Computed values

oxygen interstitial in an amorphous HfO2 capacitor stack with TiN(111) electrodes and 5.2 additional O atoms per nm² (1.3 Å from the electrode's outer plane at interface 1, 8.6×10¹³ per cm²) was studied in PBEsol (remark: one site in one model; the defect moves or rebonds away from this site; includes a wider rearrangement of the stack; the oxide holds a little charge at the Fermi level; only its sign was checked against measurements), where its electron Schottky barrier shift (positive if the effective work function rises) equals 0.33 eV.

H interstitial in an electrode/dielectric/electrode stack of amorphous ZrO2 between TiN(001) (1.8 Å from the electrode's outer plane at interface 1, 8.6×10¹³ per cm²) was studied in HSE06 (remark: one site in one model; the oxide holds a little charge at the Fermi level; only its sign was checked against measurements), where its electron Schottky barrier shift (positive if the effective work function rises) equals -0.14 eV.